Crystal	Space group	Functional	Formation energy from the elements [eV atom⁻¹]
CaMnPb	P4/nmm, tetragonal	r2SCAN meta-GGA	-0.43
ZnWTe2Cl2	P3m1, trigonal	r2SCAN+D4	-0.73
Pt4AlSi	I41/amd, tetragonal	r2SCAN meta-GGA	-0.86
SmRuSi	P4/nmm, tetragonal	DFT (PBE)	-0.78
Fe6ZnGa	P4/mmm, tetragonal	r2SCAN meta-GGA	-0.06
B2 ScCu	Pm-3m, cubic	r2SCAN+rVV10	-0.26
Rb2Ac3AsS4	R-3m, rhombohedral	r2SCAN+rVV10	-2.10
Pd2ZrS4	I41/a, tetragonal	r2SCAN meta-GGA	-1.00